Q: What does r²SCAN+SOC give for In$_{4}$P$_{2}$AsSb (No. 160)?
A: The elastic constant C$_{44}$ is 24.71 GPa, the Poisson's ratio from the Hill-averaged bulk and shear moduli is 0.289, the hardness (Vickers, empirical estimate) is 4.227 GPa, the polycrystalline longitudinal sound velocity is 4.262 km/s, the isotropic aggregate V$_{S}$ is 2.321 km/s and the Θ$_{D}$ (elastic) is 251.8 K.